Simulation summary

Crystal; Space group; System; Functional; Result
V-Ni compound VNi2; I4/mmm, #139; -; r2SCAN meta-GGA; "near-Fermi-level density of states (DOS, window half-width ≈ 0.4 eV) 0.674 states/eV per atom; highest Γ-point phonon frequency of the simulation cell 296.9 cm⁻¹"
palladium platinum sulfide (Pd3PtS8); P-3m1, #164; -; r2SCAN+D3(BJ); "near-Fermi-level density of states (DOS, window half-width ≈ 0.4 eV) 0.255 states/eV per atom; highest Γ-point phonon frequency of the simulation cell 347.8 cm⁻¹; enthalpy of mixing ΔH_mix from the P-3m1 end members PdS2 and PtS2 2.184 meV per atom"
zirconium gallium oxide (Zr2GaO); Cm, #8; -; DFT (PBEsol); "near-Fermi-level density of states (DOS, window half-width ≈ 0.4 eV) 0.593 states/eV per atom; highest Γ-point phonon frequency of the simulation cell 459.8 cm⁻¹"
strontium copper silicide (SrCu2Si2); Fmmm, #69; -; TPSS; near-Fermi-level density of states (DOS, window half-width ≈ 0.4 eV) 0.338 states/eV per atom
hafnium zirconium nickel boride (HfZrNi4B4); Cmmm, #65; -; DFT-LDA; near-Fermi-level density of states (DOS, window half-width ≈ 0.4 eV) 0.562 states/eV per atom
VNi5; Cmmm; -; DFT-LDA; near-Fermi-level density of states (DOS, window half-width ≈ 0.4 eV) 1.130 states/eV per atom
Sn4PbGeSi2; I-4, #82; -; r2SCAN+SOC; near-Fermi-level density of states (DOS, window half-width ≈ 0.4 eV) 0.056 states/eV per atom
gadolinium cobalt germanide (GdCoGe3); Fmm2, #42; -; HISS; "near-Fermi-level density of states (DOS, window half-width ≈ 0.4 eV) 0.221 states/eV per atom; degree of spin polarisation around EF -0.82 %; maximum site-projected spin moment 7.101 Bohr magnetons"
Nb-Cu-Ni compound NbCuNi6; Cmmm, #65; -; HSE06 hybrid DFT; "near-Fermi-level density of states (DOS, window half-width ≈ 0.4 eV) 0.540 states/eV per atom; Hill shear modulus 74.66 GPa; Young's modulus (Voigt–Reuss–Hill average) 199.7 GPa; highest Γ-point phonon frequency of the simulation cell 267.9 cm⁻¹; enthalpy of mixing ΔH_mix from the I4/mmm end members NbNi3 and CuNi3 155.7 meV per atom; νH 0.338"
Sc4Te7Se; Cm; -; r2SCAN meta-GGA; "near-Fermi-level density of states (DOS, window half-width ≈ 0.4 eV) 0.324 states/eV per atom; Hill shear modulus 26.50 GPa; Young's modulus (Voigt–Reuss–Hill average) 68.32 GPa; highest Γ-point phonon frequency of the simulation cell 238.0 cm⁻¹; enthalpy of mixing ΔH_mix from the Immm end members ScTe2 and ScSe2 15.22 meV per atom; νH 0.289"
Zr4SiGe; I422; -; HSE06 hybrid DFT; "near-Fermi-level density of states (DOS, window half-width ≈ 0.4 eV) 0.348 states/eV per atom; highest Γ-point phonon frequency of the simulation cell 324.3 cm⁻¹; enthalpy of mixing ΔH_mix from the I4/mcm end members Zr2Si and Zr2Ge 2.706 meV per atom"
NbF4; P21/c; on the lattice of VF4; rVV10; "near-Fermi-level density of states (DOS, window half-width ≈ 0.4 eV) 0.538 states/eV per atom; highest Γ-point phonon frequency of the simulation cell 643.6 cm⁻¹"
Fe-Ir compound FeIr5; Cmmm, #65; uniaxial [100] strain of +1.2%; DFT-LDA; "near-Fermi-level density of states (DOS, window half-width ≈ 0.4 eV) 1.155 states/eV per atom; maximum site-projected spin moment 1.740 Bohr magnetons"
niobium molybdenum sulfide (NbMo3S8); R3m, #160; -; r2SCAN meta-GGA; near-Fermi-level density of states (DOS, window half-width ≈ 0.4 eV) 0.319 states/eV per atom
Ca-Y-Pt-Au compound Ca2Y4PtAu5; I4/mmm, #139; -; DFT (PBEsol); "near-Fermi-level density of states (DOS, window half-width ≈ 0.4 eV) 0.586 states/eV per atom; highest Γ-point phonon frequency of the simulation cell 196.1 cm⁻¹; enthalpy of mixing ΔH_mix from the P4/mmm end members CaY2Au3 and CaY2Pt3 -4.448 meV per atom"
CVMo; P2/m; -; OFR2; "near-Fermi-level density of states (DOS, window half-width ≈ 0.4 eV) 0.516 states/eV per atom; enthalpy of mixing ΔH_mix from the P-3m1 end members CV2 and CMo2 -21.50 meV per atom"